First-principles data

Calculations on ordered Hf₀.₅Zr₀.₂₅Ti₀.₂₅Cl₃ (P3̄1m) with LDA (remark: doubtful: the k-mesh, or the interpolation on it, may be too coarse) yield a spin polarisation near the Fermi level of 37.86 % and a largest spin moment on one atom of 0.481 μB.
Calculations on a neutral lead interstitial (Pbᵢ) in Sn₂Pb₅S₄Se₃ (C2) (28-atom supercell) with HSE03 yield a calculated widest gap near the Fermi level of 0.385 eV and a calculated gap between filled and empty levels of 0.385 eV.